crystal, space group, case, theory, remark, result
NZP-type BaZr4P6O24, -, "oxygen-site chlorine (Cl_{O}), site (0.07, 0.22, 0.7), multiplicity 18, Wyckoff letter f", r²SCAN with HSE06 band edges, -, "zero-phonon line for hole capture in charge state -1 3.86 eV; Franck–Condon shift for hole capture at charge -1 1.65 eV; avg. phonon energy (h⁺ capture at q = -1) 81 meV; S (Huang–Rhys, lower bound) for h⁺ capture at q = -1 20.4; classical NMP hole-capture barrier (initial charge state -1) 0.75 eV; Eem (radiative h⁺ capture, initial charge -1) 2.22 eV"
3C-SiC, F-43m, Ge on C's site, r²SCAN with HSE06 band edges, further charges may be stable, zero-phonon line for electron capture in charge state +1 1.56 eV; lattice relaxation energy for electron capture by the +1 charge state 0.29 eV; mean phonon energy ħω for electron capture at q = +1 86 meV; lower bound to the Huang-Rhys S factor for electron capture at a centre in charge state +1 3.4; classical CC-diagram barrier to nonradiative electron trapping by a defect of charge +1 1.38 eV; peak emission energy Eem for electron capture at charge +1 (if radiative) 1.27 eV